bare (0001)-oriented ruthenium surface, Cl atom (bonded to Nb) of intact adsorbed NbCl5, coverage 0.99 × 10¹⁴ cm⁻² by r²SCAN+rVV10 => bond distance R(Cl–Nb) 2.37 angstrom, Δz above the uppermost heavy atom of the adsorbate-free surface 4.5 angstrom